formula, case, method, result
product complex for the gas-phase ligand-exchange reaction HfF₄ + TiCl₄ → HfClF₃ + TiCl₃F, in the singlet electronic state, ωB97X-D3(BJ), distance between the Hf and F atoms whose bond is broken in the reaction 2.20 Å; MBO(Hf–F) for the bond broken during the reaction 0.31; distance between the Ti and Cl atoms whose bond is broken in the reaction 4.52 Å; MBO(Ti–Cl) for the bond broken during the reaction 0.00; d(Hf–Cl) for the bond formed by the reaction 2.33 Å; Mayer bond order of the Hf–Cl bond formed in the reaction 1.12
product complex for the gas-phase ligand-exchange reaction HfF₄ + AlI₃ → HfF₃I + AlFI₂, in the singlet electronic state, ωB97X-D3(BJ), distance between the Hf and F atoms whose bond is broken in the reaction 2.14 Å; MBO(Hf–F) for the bond broken during the reaction 0.44; distance between the Al and I atoms whose bond is broken in the reaction 4.60 Å; MBO(Al–I) for the bond broken during the reaction 0.00; d(Hf–I) for the bond formed by the reaction 2.65 Å; Mayer bond order of the Hf–I bond formed in the reaction 1.22
gaseous HfF2(OH)⁻, "singlet, anion of: difluoro(hydroxo)hafnium", ωB97X-D3(BJ), hafnium–fluorine distance (centre to ligand) 1.954 Å; interatomic distance d(Hf-O) 1.985 Å; θ(F–Hf–F) 119 degrees; ∠F–Hf–O 120 degrees
intermediate minimum on the potential energy surface for the gas-phase ligand exchange HfF₄ + Al(CH₃)₂Cl → HfClF₃ + Al(CH₃)₂F, "singlet, both breaking and forming bonds present", ωB97X-D3(BJ), distance between the Hf and F atoms whose bond is broken in the reaction 2.19 Å; MBO(Hf–F) for the bond broken during the reaction 0.39; distance between the Al and Cl atoms whose bond is broken in the reaction 2.25 Å; MBO(Al–Cl) for the bond broken during the reaction 0.72; d(Hf–Cl) for the bond formed by the reaction 2.65 Å; Mayer bond order of the Hf–Cl bond formed in the reaction 0.46
gaseous HfF3(OH)⁺, "doublet, cation of: trifluoro(hydroxo)hafnium", ωB97X-D3(BJ), hafnium–fluorine distance (centre to ligand) 1.862 Å; interatomic distance d(Hf-O) 2.266 Å; smallest ∠(F–Hf–F) 113 degrees; largest angle subtended at Hf by two F atoms 114 degrees; smallest F–Hf–O bond angle 102 degrees; widest angle at hafnium between Hf–F and Hf–O bonds 109 degrees
activated complex through which HfF₄ and Al(C₂H₅)₃ exchange ligands in the gas phase to form Hf(C₂H₅)F₃ and Al(C₂H₅)₂F, elementary reaction 2 of 2 in the spin-singlet route, ωB97X-D3(BJ), distance between the Hf and F atoms whose bond is broken in the reaction 2.27 Å; MBO(Hf–F) for the bond broken during the reaction 0.26; distance between the Al and C atoms whose bond is broken in the reaction 3.57 Å; MBO(Al–C) for the bond broken during the reaction 0.00; d(Hf–C) for the bond formed by the reaction 2.24 Å; Mayer bond order of the Hf–C bond formed in the reaction 0.96
gaseous HfF(NMe2)⁻, "doublet, anion of: (dimethylamido)fluorohafnium", ωB97X-D3(BJ), interatomic distance d(Hf-F) 1.963 Å; interatomic distance d(Hf-N) 2.079 Å; ∠F–Hf–N 136 degrees
saddle point for the gas-phase HfF₄ + Si₂H₆ → Hf(SiH₃)F₃ + SiH₃F silylation reaction, along the singlet reaction coordinate, ωB97X-D3(BJ), Hf-F distance (breaking bond) 2.23 Å; Mayer bond index of the breaking Hf···F bond 0.31; length of the breaking Si–Si bond 2.70 Å; MBO of the breaking Si–Si bond 0.51; length of the forming Hf–Si bond 2.77 Å; Mayer's bond order for the nascent hafnium-silicon bond 0.53
gaseous HfF(OH)2, name: fluorodihydroxohafnium, ωB97X-D3(BJ), interatomic distance d(Hf-F) 1.928 Å; hafnium–oxygen distance (centre to ligand) 1.924 Å; ∠F–Hf–O 119 degrees; θ(O–Hf–O) 123 degrees
gaseous HfF2(NMe2)⁻, "singlet, anion of: (dimethylamido)difluorohafnium", ωB97X-D3(BJ), hafnium–fluorine distance (centre to ligand) 1.954 Å; interatomic distance d(Hf-N) 2.056 Å; θ(F–Hf–F) 128 degrees; ∠F–Hf–N 116 degrees
reactant complex (RC) of the protolysis HfF₄(g) + HCOOH(g) → Hf(HCOO)F₃(g) + HF(g), in the singlet electronic state, ωB97X-D3(BJ), distance between the Hf and F atoms whose bond is broken in the reaction 1.99 Å; MBO(Hf–F) for the bond broken during the reaction 0.73; distance between the H and O atoms whose bond is broken in the reaction 1.00 Å; MBO(H–O) for the bond broken during the reaction 0.88; d(Hf–O) for the bond formed by the reaction 2.30 Å; Mayer bond order of the Hf–O bond formed in the reaction 0.33
gas-phase ligand exchange between HfF₄ and SiH₂Cl₂ to form HfHF₃ and SiHCl₂F, -, ωB97X-D3(BJ), "length of the reacting Hf–F bond in the first reactant 1.90 Å; Mayer bond order (MBO) of the reactive Hf–F bond in the first reactant 0.98; Hirshfeld atomic charge on hafnium in reactant 1 1.07 e; separation between the Si and H atoms of the second reactant's reacting bond 1.47 Å; Mayer's bond order for the reacting silicon-hydrogen bond in the second-listed reactant 0.94; q(Si) (Hirshfeld, second reactant) 0.35 e"
gaseous HfF3(OH), name: trifluoro(hydroxo)hafnium, ωB97X-D3(BJ), hafnium–fluorine distance (centre to ligand) 1.913 Å; interatomic distance d(Hf-O) 1.907 Å; θ(F–Hf–F) 109 degrees; ∠F–Hf–O 110 degrees
gaseous HfF4(NMe3), -, PBE0-D3(BJ), r(Hf-F) between the central atom and the ligand 1.913 Å; r(Hf-N) between the central atom and the ligand 2.432 Å; intrinsic atomic orbital charge on the central Hf 1.90 e; net atomic charge of the central hafnium atom by Bader partitioning 2.82 e
gaseous HfF4(SMe2), name: (dimethyl sulfide)tetrafluorohafnium, ωB97X-D3(BJ), hafnium–fluorine distance (centre to ligand) 1.926 Å; interatomic distance d(Hf-S) 2.761 Å; smallest ∠(F–Hf–F) 100 degrees; largest angle subtended at Hf by two F atoms 121 degrees; smallest F–Hf–S bond angle 79 degrees; widest angle at hafnium between Hf–F and Hf–S bonds 178 degrees
the reactant complex of the gas-phase protolysis HfF4 + N2H4 → Hf(NH2NH)F3 + HF, singlet, ωB97X-D3(BJ), distance between the Hf and F atoms whose bond is broken in the reaction 1.94 Å; MBO(Hf–F) for the bond broken during the reaction 0.88; distance between the H and N atoms whose bond is broken in the reaction 1.01 Å; MBO(H–N) for the bond broken during the reaction 0.98; d(Hf–N) for the bond formed by the reaction 2.42 Å; Mayer bond order of the Hf–N bond formed in the reaction 0.34